First-principles data

- low-density amorphous InGaZnO4 (5.24 g/cm³), O atom (bonded to 1 Ga and 3 Zn; 2.97 Å from the defect) at an O vacancy holding one H (charge -1; as H on metal; the missing O was bonded to 2 Ga and 1 Zn; nearest metals Ga at 1.8 Å, Ga at 1.9 Å, Zn at 2.4 Å, Zn at 3.1 Å and Zn at 3.3 Å): LAK on r2SCAN geometries (remark: such values missed their lab check; a learned potential made the glass; metals trap two of the electrons, and in HSE06 such forms are almost never as stable as charge +1) nuclear quadrupole coupling constant C_Q of ¹⁷O 2.09 MHz